First-principles data

elementary step SiBr3Cl* → SiBr3* + Cl* on the Si-terminated (210) surface of HfSi (cell with b < c < a) by RPBE//rev-vdW-DF2 (remark: the path may rise further; only an estimate, as no saddle converged; further bonds break past the saddle; the reactant is unbound in this method, so this means little) -> reaction barrier measured from the adsorbed reactant 0.02 eV
AlHCl2* → AlCl2* + H* on Al/Ru-terminated RuAl(110) by optB88-vdW//rev-vdW-DF2 (remark: the same calculation in rev-vdW-DF2 missed its lab check; the top lies below the separated reactants or products) -> reaction barrier measured from the adsorbed reactant 0.05 eV, ETS − E(gas-phase reactant) -2.78 eV
formation of dmap* and BH2* from BH2OCH(CH2N(CH3)2)(CH3)* on the (111) surface of nickel, dmap: 1-dimethylamino-2-propoxide by r²SCAN+rVV10//rev-vdW-DF2 (remark: the same calculation in rev-vdW-DF2 missed its lab check; a lower, chelated state may have been missed) -> reaction barrier measured from the adsorbed reactant 0.89 eV
loss of one Cl from adsorbed Mo((CH3)3CN)2Cl2 to give adsorbed Mo((CH3)3CN)2Cl and an adsorbed Cl atom on Mo(110) carrying 11.4 H per nm², in-plane cell area 1.75 nm² by optB88-vdW//rev-vdW-DF2 (remark: the same calculation in rev-vdW-DF2 missed its lab check on clean surfaces' barriers; the barrier may be too high, as the path starts above the reactants' lowest state) -> reaction barrier measured from the adsorbed reactant 0.55 eV, ETS − E(gas-phase reactant) -3.70 eV
Ni(CH2CHCH2)2* → Ni(CH2CHCH2)(CH2CHCH)* + H* on NiSi2(111), Si-terminated, 5.2 CH3 nm⁻² precoverage, in-plane cell area 1.15 nm² by rev-vdW-DF2 (remark: this method missed its lab check on clean surfaces' barriers) -> reaction barrier measured from the adsorbed reactant 1.36 eV, ETS − E(gas-phase reactant) -0.26 eV, difference in gas-referenced transition-state energy between the covered and clean surfaces (covered − clean) 1.29 eV
reaction Ru(Me-amd)2(CO)2* → Ru(Me-amd)(CO)2* + Me-amd* on Ru(10-15) precovered with 10.6 B per nm², 1.69 nm² cell, Me-amd: N,N'-dimethylacetamidinate by optB88-vdW//rev-vdW-DF2 (remark: the same calculation in rev-vdW-DF2 missed its lab check on clean surfaces' barriers; the surface itself rearranges; a bond is so stretched that an adsorbate may be little more than its pieces; the search may have missed a lower arrangement of the layer; only an estimate, as no saddle converged) -> reaction barrier measured from the adsorbed reactant 0.20 eV
reaction Cu(hfac)(cod)* → Cu(CF3C(O)CC(CF3)O)(cod)* + H* on Al/Cu-terminated η2-CuAl(001) (axes b < c < a), cod: 1,5-cyclooctadiene, hfac: hexafluoroacetylacetonate by optB88-vdW//rev-vdW-DF2 (remark: the same calculation in rev-vdW-DF2 missed its lab check; an adsorbed state has a lower form, perhaps behind a barrier; it probably has a faster way to split) -> reaction barrier measured from the adsorbed reactant 2.53 eV
the reaction chd* → cyclo[CH2CHCHCHCHCH]* + H* on Rh(111) precovered with 1.9 (MeCp) per nm², 1.57 nm² cell, chd: 1,3-cyclohexadiene by r²SCAN+rVV10//rev-vdW-DF2 (remark: the same calculation in rev-vdW-DF2 missed its lab check on clean surfaces' barriers; the saddle is mainly another motion than the bond's breaking; the slab's lower magnetic state isn't used) -> reaction barrier measured from the adsorbed reactant 0.38 eV
dissociation of adsorbed N(CH3)2 into adsorbed CH3NCH2 and H on the O-covered, Al-terminated Al3Ta(110) surface (8.6 O nm⁻²), in-plane cell area 1.4 nm² by optB88-vdW//rev-vdW-DF2 (remark: the same calculation in rev-vdW-DF2 missed its lab check on clean surfaces' barriers; the surface itself rearranges; the layer rearranges into a lower form than its reference; the layer has a lower arrangement that the search missed; counts from the reactant's rearranged layer; the search may have missed a lower arrangement of the layer) -> reaction barrier measured from the adsorbed reactant 1.64 eV
the reaction WBr* → W* + Br* on Si-terminated tetragonal WSi2(112) precovered with 14.5 Si per nm², 1.24 nm² cell by optB88-vdW//rev-vdW-DF2 (remark: the same calculation in rev-vdW-DF2 missed its lab check on clean surfaces' barriers; the surface itself rearranges; the layer rearranges into a lower form than its reference; the barrier may be too high, as the path starts above the reactants' lowest state; the search may have missed a lower arrangement of the layer) -> reaction barrier measured from the adsorbed reactant 0.93 eV
CN* → C* + N* on Ir(100) by RPBE//rev-vdW-DF2 -> reaction barrier measured from the adsorbed reactant 1.52 eV
reaction C2* → 2 C* on Mo/Si-terminated tetragonal MoSi2(110) by optB88-vdW//rev-vdW-DF2 (remark: the same calculation in rev-vdW-DF2 missed its lab check; a much lower path may exist) -> reaction barrier measured from the adsorbed reactant 2.16 eV
reaction Ni(CH2CHCH2)(Cp)* → Ni(CH2CHCH)(Cp)* + H* on Al/Ni-terminated NiAl(110) precovered with 3.0 (Cp) per nm², in-plane cell area 1.64 nm² by optB88-vdW//rev-vdW-DF2 (remark: the same calculation in rev-vdW-DF2 missed its lab check on clean surfaces' barriers; the barrier may be too high, as the path starts above the reactants' lowest state) -> reaction barrier measured from the adsorbed reactant 1.66 eV, ETS − E(gas-phase reactant) 0.94 eV
reaction CuO(iPr-amd)* → CuO* + iPr-amd* on Cu(111), iPr-amd: N,N'-diisopropylacetamidinate by rev-vdW-DF2 (remark: this method missed its lab check; the saddle has no imaginary mode on a rigid slab) -> reaction barrier measured from the adsorbed reactant 0.88 eV
reaction Pt(CH2CHCH2)2* → Pt(CH2CHCH2)* + CH2CHCH2* on Si-terminated PtSi(011) (axes b < a < c) precovered with 3.8 N(CH3)2 per nm², in-plane cell area 1.58 nm² by RPBE//rev-vdW-DF2 (remark: the reactant is unbound in this method, so this means little) -> reaction barrier measured from the adsorbed reactant 0.14 eV
the reaction AlH3(N(CH3)3)* → AlH3* + N(CH3)3* on Al-terminated Al3Ti(110) precovered with 7.1 CH3 per nm², 1.4 nm² cell by rev-vdW-DF2 (remark: this method missed its lab check on clean surfaces' barriers; an adsorbed state may be short-lived; the layer has a lower arrangement that the search missed; the search may have missed a lower arrangement of the layer; the layer is metastable) -> reaction barrier measured from the adsorbed reactant 0.25 eV
reaction dmap* → CH3N(CH2)CH2CH(CH3)O* + H* on Al/Cu-terminated θ-CuAl2(101), dmap: 1-dimethylamino-2-propoxide by optB88-vdW//rev-vdW-DF2 (remark: the same calculation in rev-vdW-DF2 missed its lab check) -> reaction barrier measured from the adsorbed reactant 1.79 eV
loss of one Si atom from adsorbed SiCH3 to the Pt(111) surface, leaving CH3* and Si* by r²SCAN+rVV10//rev-vdW-DF2 (remark: the same calculation in rev-vdW-DF2 missed its lab check) -> reaction barrier measured from the adsorbed reactant 1.65 eV
the reaction HfCp2Cl2* → Hf(cyclo[CCHCHCHCH])CpCl2* + H* on Hf/N-terminated HfN(100) by r²SCAN+rVV10//rev-vdW-DF2 (remark: the same calculation in rev-vdW-DF2 missed its lab check; the barrier may be too low, as DFT didn't follow the whole path) -> reaction barrier measured from the adsorbed reactant 0.27 eV, ETS − E(gas-phase reactant) -1.99 eV
dissociation of adsorbed CH3N(CH3)CH2C(CH3)O into CH3CCH2N(CH3)CH3* and O* on Al-terminated Ni2Al3(10-11) by rev-vdW-DF2 (remark: this method missed its lab check; the barrier may be far too high, as the path may not begin at the reactant's lowest pose) -> reaction barrier measured from the adsorbed reactant 0.95 eV, ETS − E(gas-phase reactant) -2.22 eV
dissociation of adsorbed SiH2Cl2 into adsorbed SiHCl2 and H on the Ta-covered, Si-terminated TaSi2(10-12) surface (17.7 Ta nm⁻²), in-plane cell area 1.53 nm² by optB88-vdW//rev-vdW-DF2 (remark: the same calculation in rev-vdW-DF2 missed its lab check on clean surfaces' barriers; the surface itself rearranges; an adsorbed state may be short-lived; it may split as it lands; the layer has a lower arrangement that the search missed; the barrier may be far too high, as the path may not begin at the reactant's lowest pose; the saddle is mainly another motion than the bond's breaking; further bonds break past the saddle) -> reaction barrier measured from the adsorbed reactant 2.65 eV
reaction Al(CH3CH(CH2)CH3)3* → Al(CH3CH(CH2)CH3)2* + CH3CH(CH2)CH3* on Al/Sc-terminated Al3Sc(111) precovered with 2.5 (Cp) per nm², in-plane cell area 2.03 nm² by RPBE//rev-vdW-DF2 (remark: the surface itself rearranges; the reactant is unbound in this method, so this means little) -> reaction barrier measured from the adsorbed reactant 1.51 eV
reaction H2* → 2 H* on Si-terminated C54-TiSi2(111) precovered with 17.6 H per nm², in-plane cell area 1.36 nm² by r²SCAN+rVV10//rev-vdW-DF2 (remark: the same calculation in rev-vdW-DF2 missed its lab check on clean surfaces' barriers; the surface itself rearranges; the layer has a lower arrangement that the search missed; the barrier may be too high, as the path starts above the reactants' lowest state; the layer rearranges into a higher form than its reference, and a lower one may exist; the search may have missed a lower arrangement of the layer; may include a further rebuilding of the surface; DFT didn't follow the whole path) -> reaction barrier measured from the adsorbed reactant 0.56 eV, transition-state energy relative to the separately adsorbed products 1.09 eV
surface reaction AlH(CH3)2(ads) → Al(CH3)2(ads) + H(ads) on Al/Co-terminated CoAl(110) initially covered with CO at 6.6 per nm², in-plane cell area 0.91 nm² by rev-vdW-DF2 (remark: this method missed its lab check on clean surfaces' barriers; only an estimate, as no saddle converged) -> reaction barrier measured from the adsorbed reactant 0.16 eV, transition-state energy relative to the separately adsorbed products 0.53 eV, ETS − E(gas-phase reactant) -1.81 eV, difference in gas-referenced transition-state energy between the covered and clean surfaces (covered − clean) 0.72 eV